Computed values

Calculations on F substituting for O (next to 3 Nb) in B-Nb2O5 (space group C2/c) (1 in 20) with PBEsol yield a lattice constant a of 12.93 Å, a lattice constant b of 4.888 Å, a lattice constant c of 5.528 Å, a mean distance from the doped site to its 3 nearest neighbours of 2.230 Å and a change in volume per atom of 1.096 %.